Computed values

Task: estimate the r2SCAN+rVV10 result for triclinic Bi₄V₂O₁₁ in P1, #1.
Answer: conduction-band effective mass 5.40 m_e

Task: estimate the r²SCAN result for BaAu2P4 in Fddd.
Answer: conduction-band effective mass 0.41 m_e

Q: What does r2SCAN+rVV10 give for triclinic Na₄Ge₂Te₅ in P-1, #2?
A: The conduction-band effective mass is 0.88 m_e.

Q: What does r2SCAN+rVV10 give for monoclinic KLiYCl₅ in C2/c, #15?
A: The conduction-band effective mass is 2.00 m_e.

Task: estimate the r²SCAN result for tetragonal MgTiMoO₆ in P4₂nm, #102.
Answer: conduction-band effective mass 1.80 m_e

Task: estimate the r2SCAN+U result for trigonal NaMgVCl₆ in P-31c, #163.
Answer: conduction-band effective mass 6.10 m_e

Task: estimate the r2SCAN+rVV10 result for cubic Na₆HgBr₆Cl₂ in Fm-3m, #225.
Answer: conduction-band effective mass 0.48 m_e

Q: What does r2SCAN+rVV10 give for trigonal TlAgBaCl₆ in P312, #149?
A: The conduction-band effective mass is 1.00 m_e.